With r2SCAN, we obtain for Fe2SbS3 (Pm) an average atomic basin volume of iron from Bader analysis of 9.9 Å³, an average atomic basin volume of antimony from Bader analysis of 20.4 Å³ and an average atomic basin volume of sulfur from Bader analysis of 18.6 Å³. Calculations on PdAg8 (I4/mmm) with r2SCAN yield an average atomic basin volume of palladium from Bader analysis of 17.5 Å³ and an average atomic basin volume of silver from Bader analysis of 16.9 Å³. Calculations on KLiUSe3 (P2_1/m) with r2SCAN+rVV10 yield an average atomic basin volume of potassium from Bader analysis of 22.0 Å³, an average atomic basin volume of lithium from Bader analysis of 3.5 Å³, an average atomic basin volume of uranium from Bader analysis of 21.0 Å³ and an average atomic basin volume of selenium from Bader analysis of 39.5 Å³. Calculations on Ta4AlP (P4/mcc) with r2SCAN yield an average atomic basin volume of tantalum from Bader analysis of 17.0 Å³, an average atomic basin volume of aluminum from Bader analysis of 14.0 Å³ and an average atomic basin volume of phosphorus from Bader analysis of 15.7 Å³. Calculations on Ca2Pd5Bi3 (Cmc2_1) with r2SCAN yield an average atomic basin volume of calcium from Bader analysis of 14.0 Å³, an average atomic basin volume of palladium from Bader analysis of 21.3 Å³ and an average atomic basin volume of bismuth from Bader analysis of 27.2 Å³. Calculations on YPdScSe3 (Cmcm) with r2SCAN yield an average atomic basin volume of yttrium from Bader analysis of 15.3 Å³, an average atomic basin volume of palladium from Bader analysis of 19.5 Å³, an average atomic basin volume of scandium from Bader analysis of 11.0 Å³ and an average atomic basin volume of selenium from Bader analysis of 26.8 Å³. With r2SCAN+U+rVV10, we obtain for CsNiRuBr6 (P312) an average atomic basin volume of cesium from Bader analysis of 39.4 Å³, an average atomic basin volume of nickel from Bader analysis of 11.1 Å³, an average atomic basin volume of ruthenium from Bader analysis of 14.7 Å³ and an average atomic basin volume of bromine from Bader analysis of 34.0 Å³. With r2SCAN+U, we obtain for MgV2O4 (C2/c) an average atomic basin volume of magnesium from Bader analysis of 4.4 Å³, an average atomic basin volume of vanadium from Bader analysis of 8.7 Å³ and an average atomic basin volume of oxygen from Bader analysis of 13.1 Å³. Calculations on Ba7Sc7F34 (C2/m) with r2SCAN yield an average atomic basin volume of barium from Bader analysis of 24.1 Å³, an average atomic basin volume of scandium from Bader analysis of 8.5 Å³ and an average atomic basin volume of fluorine from Bader analysis of 15.6 Å³. Calculations on Rb2PbI2Br2 (I4/mmm) with r2SCAN+rVV10 yield an average atomic basin volume of rubidium from Bader analysis of 32.9 Å³, an average atomic basin volume of lead from Bader analysis of 23.9 Å³, an average atomic basin volume of iodine from Bader analysis of 63.3 Å³ and an average atomic basin volume of bromine from Bader analysis of 40.9 Å³. With r2SCAN+U, we obtain for V6O7F5 (P1) an average atomic basin volume of vanadium from Bader analysis of 7.9 Å³, an average atomic basin volume of oxygen from Bader analysis of 12.6 Å³ and an average atomic basin volume of fluorine from Bader analysis of 11.5 Å³. Calculations on Pd2Bi5 (C2/c) with r2SCAN+rVV10 yield an average atomic basin volume of palladium from Bader analysis of 20.4 Å³ and an average atomic basin volume of bismuth from Bader analysis of 27.9 Å³. With r2SCAN+rVV10, we obtain for Li2SrHfCl8 (P-1) an average atomic basin volume of lithium from Bader analysis of 3.7 Å³, an average atomic basin volume of strontium from Bader analysis of 19.4 Å³, an average atomic basin volume of hafnium from Bader analysis of 11.4 Å³ and an average atomic basin volume of chlorine from Bader analysis of 33.7 Å³. Calculations on Cs3Rb2PuO6 (C2/m) with r2SCAN+U yield an average atomic basin volume of cesium from Bader analysis of 33.8 Å³, an average atomic basin volume of rubidium from Bader analysis of 25.5 Å³, an average atomic basin volume of plutonium from Bader analysis of 13.3 Å³ and an average atomic basin volume of oxygen from Bader analysis of 16.3 Å³. With r2SCAN, we obtain for K2AgGaF6 (Fm-3m) an average atomic basin volume of potassium from Bader analysis of 20.2 Å³, an average atomic basin volume of silver from Bader analysis of 18.1 Å³, an average atomic basin volume of gallium from Bader analysis of 6.4 Å³ and an average atomic basin volume of fluorine from Bader analysis of 14.9 Å³. Calculations on (N2H5)(N5) (P2_1/c) with r2SCAN+rVV10 yield an average atomic basin volume of nitrogen from Bader analysis of 12.5 Å³ and an average atomic basin volume of hydrogen from Bader analysis of 2.7 Å³. With r2SCAN+rVV10, we obtain for C16H12N2 (P21/c) an average atomic basin volume of carbon from Bader analysis of 10.2 Å³, an average atomic basin volume of hydrogen from Bader analysis of 6.7 Å³ and an average atomic basin volume of nitrogen from Bader analysis of 22.1 Å³. With r2SCAN, we obtain for SrBiO3 (C2/m) an average atomic basin volume of strontium from Bader analysis of 17.6 Å³, an average atomic basin volume of bismuth from Bader analysis of 14.8 Å³ and an average atomic basin volume of oxygen from Bader analysis of 15.2 Å³. Calculations on Cs2AuZnO (P21/m) with r2SCAN+rVV10 yield an average atomic basin volume of cesium from Bader analysis of 35.4 Å³, an average atomic basin volume of gold from Bader analysis of 33.2 Å³, an average atomic basin volume of zinc from Bader analysis of 16.5 Å³ and an average atomic basin volume of oxygen from Bader analysis of 18.0 Å³. Calculations on LaRhPt2Ga4 (R-3m) with r2SCAN yield an average atomic basin volume of lanthanum from Bader analysis of 23.2 Å³, an average atomic basin volume of rhodium from Bader analysis of 16.1 Å³, an average atomic basin volume of platinum from Bader analysis of 22.7 Å³ and an average atomic basin volume of gallium from Bader analysis of 14.4 Å³. Calculations on P2TeO7 (P-1) with r2SCAN yield an average atomic basin volume of phosphorus from Bader analysis of 2.8 Å³, an average atomic basin volume of tellurium from Bader analysis of 16.2 Å³ and an average atomic basin volume of oxygen from Bader analysis of 15.6 Å³. Calculations on AgZn (Cmmm) with r2SCAN yield an average atomic basin volume of silver from Bader analysis of 17.8 Å³ and an average atomic basin volume of zinc from Bader analysis of 13.3 Å³. Calculations on La5CoAu2N (Cmc2_1) with r2SCAN yield an average atomic basin volume of lanthanum from Bader analysis of 25.7 Å³, an average atomic basin volume of cobalt from Bader analysis of 24.3 Å³, an average atomic basin volume of gold from Bader analysis of 37.9 Å³ and an average atomic basin volume of nitrogen from Bader analysis of 17.0 Å³. With r2SCAN+rVV10, we obtain for C13H15NO3 (Cc) an average atomic basin volume of carbon from Bader analysis of 9.1 Å³, an average atomic basin volume of hydrogen from Bader analysis of 6.4 Å³, an average atomic basin volume of oxygen from Bader analysis of 17.3 Å³ and an average atomic basin volume of nitrogen from Bader analysis of 10.9 Å³. Calculations on Na2BeSi2O6 (Fdd2) with r2SCAN yield an average atomic basin volume of sodium from Bader analysis of 8.4 Å³, an average atomic basin volume of beryllium from Bader analysis of 1.4 Å³, an average atomic basin volume of silicon from Bader analysis of 2.8 Å³ and an average atomic basin volume of oxygen from Bader analysis of 17.1 Å³. With r2SCAN+U+rVV10, we obtain for KNiBr3 (Pnma) an average atomic basin volume of potassium from Bader analysis of 20.4 Å³, an average atomic basin volume of nickel from Bader analysis of 11.4 Å³ and an average atomic basin volume of bromine from Bader analysis of 32.7 Å³. Calculations on Ba3Ag4Zn2 (C2/m) with r2SCAN yield an average atomic basin volume of barium from Bader analysis of 29.5 Å³, an average atomic basin volume of silver from Bader analysis of 31.0 Å³ and an average atomic basin volume of zinc from Bader analysis of 25.5 Å³. With r2SCAN+rVV10, we obtain for Cs6CaS4 (P6_3mc) an average atomic basin volume of cesium from Bader analysis of 39.0 Å³, an average atomic basin volume of calcium from Bader analysis of 14.8 Å³ and an average atomic basin volume of sulfur from Bader analysis of 41.3 Å³. With r2SCAN, we obtain for Pt4B (Ccce) an average atomic basin volume of platinum from Bader analysis of 16.7 Å³ and an average atomic basin volume of boron from Bader analysis of 4.6 Å³. With r2SCAN, we obtain for ZrTiIr2Bi2 (Pm) an average atomic basin volume of zirconium from Bader analysis of 14.9 Å³, an average atomic basin volume of titanium from Bader analysis of 11.6 Å³, an average atomic basin volume of iridium from Bader analysis of 25.8 Å³ and an average atomic basin volume of bismuth from Bader analysis of 25.2 Å³. With r2SCAN, we obtain for pyrite-type MnSe2 (Pa-3) an average atomic basin volume of manganese from Bader analysis of 12.6 Å³ and an average atomic basin volume of selenium from Bader analysis of 26.5 Å³. Calculations on Na3Ba2YbBiSb2 (Amm2) with r2SCAN+rVV10 yield an average atomic basin volume of sodium from Bader analysis of 10.6 Å³, an average atomic basin volume of barium from Bader analysis of 31.6 Å³, an average atomic basin volume of ytterbium from Bader analysis of 22.7 Å³, an average atomic basin volume of bismuth from Bader analysis of 64.3 Å³ and an average atomic basin volume of antimony from Bader analysis of 56.3 Å³.